First-principles data

* manganese telluride (MnTe) (space group P6$_{3}$/mmc, No. 194): GGA-PBE (remark: doubtful) DOS within ~0.2 eV of E$_{F}$ 0.295 states/eV per atom
* CaZn2AsBi (space group P3m1): GGA-PBEsol DOS within ~0.2 eV of E$_{F}$ 0.075 states/eV per atom
* RbCuMnN2 (space group P-4m2), on the lattice of RbCuTaN2: GGA-PBE DOS within ~0.2 eV of E$_{F}$ 0.388 states/eV per atom, spin polarization near E$_{F}$ 90.78 %, largest on-site spin moment 3.220 μ_B
* W$_{2}$NbCN$_{2}$ (space group Cm, No. 8): GGA-PBEsol DOS within ~0.2 eV of E$_{F}$ 0.304 states/eV per atom
* Hg$_{2}$Ca$_{3}$ (space group P4/mbm, No. 127), (110)-plane biaxial strain: +0.75%: PBE+D3(BJ) DOS within ~0.2 eV of E$_{F}$ 0.786 states/eV per atom
* MoMnB2 (space group I41md): WC DOS within ~0.2 eV of E$_{F}$ 0.472 states/eV per atom, spin polarization near E$_{F}$ 0.84 %, largest on-site spin moment 1.838 μ_B
* nickel monoboride (NiB) (space group Pnma, No. 62): r²SCAN DOS within ~0.2 eV of E$_{F}$ 0.366 states/eV per atom, melting temperature 1284 K; vs measured: NiB (Cmcm): melting point = 1308 K
* Cd$_{2}$Si$_{2}$P$_{3}$I$_{3}$ (space group Cm, No. 8), under an applied pressure of 1 GPa: rev-vdW-DF2 DOS within ~0.2 eV of E$_{F}$ 0.230 states/eV per atom